{"compound": "Li₃YAs₂", "space_group": "C2/m, no. 12", "method": "hybrid DFT (HSE06)", "cell length a [Å]": 7.296, "b lattice parameter [Å]": 4.215, "lattice parameter c [Å]": 6.764, "crystallographic density Dx [g/cm^3]": 4.144, "average nearest-neighbour interatomic distance [Å]": 2.618, "average distance between Y and its 6 nearest neighbours [Å]": 2.969}